| formula | symmetry | system | method | remark | result |
|---|---|---|---|---|---|
| Zr2Ru6C | Fm-3m, No. 225 | fixed Ti2Ru6C cell | r2SCAN meta-GGA | - | density of states within about 0.2 eV of the Fermi level 0.683 states/eV per atom |
| V4W4Sn | Imm2 | at 2 GPa | r2SCAN meta-GGA | - | density of states within about 0.2 eV of the Fermi level 0.923 states/eV per atom |
| SnGe4SiN8 | I-4, No. 82 | - | SCAN+rVV10 | - | volume 11.5 Å³/atom |
| C42H24N16O2 | P-1, No. 2 | - | rVV10 | doubtful: the gap is so narrow that the bands may be crossed or inverted | calculated smallest direct gap 0.062 eV |
| Ba2ScBiN6 | P4/mmm, No. 123 | uniaxial strain ∥ [110]: +0.8% | HISS | - | volume 15.9 Å³/atom |
| Ge2Sn3C3 | Pm, No. 6 | under uniaxial strain of +1.5% in the [100] direction, other dimensions fixed | PET-OMAD-S (machine-learned potential) | - | energy relative to the unstrained cell 1.941 meV/atom; uniaxial stress, positive in tension 2.312 GPa |
| Mg3Nb2O8 | C2/m, No. 12 | uniaxial strain ∥ [100]: -2% | HSE06 hybrid DFT | - | calculated band gap 5.95 eV |
| GeSnC | Fdd2 | - | optB86b-vdW | - | calculated band gap 0.00 eV |
| C2H6IBi | Pbca | - | PET-OMAD-S+D3(BJ) (machine-learned potential) | - | energy of formation -0.16 eV/atom |
| C3H3BrN2S3 | P21/m | - | r²SCAN+D3(BJ) | - | lattice constant a 7.030 Å; lattice constant b 6.806 Å; lattice constant c 8.292 Å; density 2.066 g/cm³; mean distance to the nearest neighbour 1.380 Å; β of the conventional cell 99.87 ° |
| Sc2TaCo2 | Cmmm, No. 65 | - | DFT (PBEsol) | - | calculated band gap 0.00 eV |
| NaHSe | P2_1/m, No. 11 | [001], [010] shear strain component = +2.25% | HSE06 hybrid DFT | - | mean electron mass 0.28 m_e |
| Sn4HgSe5 | I4/mmm, No. 139 | - | r2SCAN meta-GGA | - | energy of formation -0.35 eV/atom |
| CaCu2O3 | Pmmn, No. 59 | under biaxial strain of +1% in the (001) plane, other dimensions fixed | DFT-LDA | - | density of states within about 0.4 eV of the Fermi level 0.287 states/eV per atom |
| C4O2Te4 | P2_1/c, No. 14 | - | B3LYP | - | calculated band gap 2.74 eV |
| Ag2ZnGeS4 | I-42m, No. 121 | - | DFT-LDA | - | mean electron mass 0.10 m_e |